Computed values

Task: estimate the r²SCAN on HSE06 geometries result for the Rh_Si defect in 3C-carborundum (3C polytype, charge -1, spin 1, about Cs symmetry, nucleus: Rh with 4 C at 2.02 Å, part of the defect and with the most spin) (remark: the ground state is unsure).
Answer: local spin population from Voronoi analysis 0.457 electrons

Task: estimate the LC-ωPBE-D3(BJ)/SMD//B3LYP-D4 result for the aqueous cleavage of the Si-N bond of Si(CH3)2(NH2)-NHSiH3 (a cluster model of SiCN) by OH⁻ with N(CH3)4⁺ (3 further explicit waters, etchant at 1 mol/L, its parts already together, associative path) (remark: this method missed its lab check).
Answer: Gibbs free energy of the reactant complex relative to the separated reactants at 25 °C 19.4 kJ mol⁻¹, ΔG_TS1 relative to the sum of the isolated reactants (Si–O bond making, T = 25 °C) 69.4 kJ mol⁻¹, G(adduct intermediate) − G(separated reactants) at 25 °C 65.4 kJ mol⁻¹, relative Gibbs energy of TS2 (Si-N cleavage and H transfer, 25 °C, separated reactants = 0) 84.2 kJ mol⁻¹ and Gibbs free energy of the product complex relative to the separated reactants at 25 °C -20.2 kJ mol⁻¹